{"formula": "indium(III) phosphide", "case": "Zr-for-In substitution, q = +1", "xc": "DFT-r2SCAN", "on-site IFC of Zr (isotropic) [eV/Å²]": 12.9}
{"formula": "monoclinic HfO2", "sg": "P21/c", "case": "Zr on Hf's site, neutral", "xc": "DFT-HSE06", "smallest eigenvalue of the on-site force-constant matrix of Zr [eV/Å²]": 23.2, "Zr self-force constant in the principal direction of intermediate stiffness [eV/Å²]": 24.9, "on-site spring constant k_max of zirconium in the direction of greatest stiffness [eV/Å²]": 25.3}
{"formula": "zinc(II) oxide", "case": "Zr-for-Zn substitution, q = +2", "xc": "DFT-r2SCAN", "smallest eigenvalue of the on-site force-constant matrix of Zr [eV/Å²]": 24.4, "Zr self-force constant in the principal direction of intermediate stiffness [eV/Å²]": 30.6, "on-site spring constant k_max of zirconium in the direction of greatest stiffness [eV/Å²]": 30.6}
{"formula": "zinc-blende boron monophosphide", "case": "Zr-for-B substitution, charge state +1, Zr relaxed off-center", "xc": "DFT-HSE06", "remark": "from a small supercell, whose images affect the defect strongly", "smallest eigenvalue of the on-site force-constant matrix of Zr [eV/Å²]": 11.1, "Zr self-force constant in the principal direction of intermediate stiffness [eV/Å²]": 30.0, "on-site spring constant k_max of zirconium in the direction of greatest stiffness [eV/Å²]": 30.0}